First-principles data

r2SCAN+U predicts that AcCa3O12Ti4 (Pm) has a saturation magnetic polarisation Js of 0.050 T and a spin polarisation P(EF) of 97 %.

r2SCAN shifted to the HSE06 gap predicts that IrLuO6Sr3 (R-3c) has a refractive index at 589 nm (E ⊥ c) of 2.08 and a nc(589 nm) of 2.24.